First-principles data

## wurtzite-type AlN with scandium substituted on 12.5% of the cation sites, fully relaxed, one Al₄₂Sc₆N₄₈ SQS, uniform switching through the layered hexagonal (P6_3/mmc) structure
r2SCAN+rVV10 results
remark: this method missed its lab check; real films switch at far lower fields
ideal coercive field from the steepest point of the switching energy profile, forward: 23.5 MV/cm
intrinsic E_c from the steepest slope of the path (backward): 23.4 MV/cm